First-principles data

Formula  Space group  System  Functional  Remark  Result  observed
NbW2RuC4  #35  -  mBEEF  -  density of states within about 0.2 eV of the Fermi level 0.231 states/eV per atom  -
CaSb2O6  #12  on the lattice of CaV2O6  HSE06  -  computed band gap 3.53 eV  unstrained CaSb2O6 (layered structure, P-31m): band gap 3.6 eV
argyrodite Li6PO5Br  -  -  PBEsol  without LO-TO splitting  top optical phonon 1004 cm⁻¹  -
Nb4SiC2Sb  #187  -  PBEsol  -  density of states within about 0.2 eV of the Fermi level 0.513 states/eV per atom; shear modulus (Hill average) 93.16 GPa; Young's modulus (Hill average) 242.5 GPa; elastic constant C11 292.3 GPa; elastic constant C12 134.4 GPa; elastic constant C13 171.1 GPa  -